First-principles data

FeNi$_{2}$V [P4/mmm, No. 123], under biaxial strain of +1% in the (001) plane; LDA (VWN) (remark: doubtful); total magnetic moment per atom 0.21 μB per atom
Ag2MnGaSe4 [Aem2]; HSE; total magnetic moment per atom 0.51 μB per atom
Fe5CoPd6 [Immm]; GAM; total magnetic moment per atom 1.64 μB per atom
AlCu$_{4}$GaMnZn [P4/mmm, No. 123], lattice parameters set to MnCu$_{4}$ZnInGa values; TM; total magnetic moment per atom 0.45 μB per atom
CoTi$_{8}$Zn$_{3}$ [P4/mmm, No. 123], sheared by +4.5% between the [110] and [001] axes; r²SCAN; total magnetic moment per atom 0.04 μB per atom
Se$_{8}$Ta$_{2}$VW [P3m1, No. 156]; rev-vdW-DF2 (remark: doubtful); total magnetic moment per atom 0.07 μB per atom
Ge$_{3}$V$_{5}$ [P6$_{3}$/mcm, No. 193], under biaxial strain of +3% in the (0001) plane; BEEF-vdW; total magnetic moment per atom 0.25 μB per atom
Ni$_{2}$Pt [P-3m1, No. 164]; BEEF-vdW; total magnetic moment per atom 0.54 μB per atom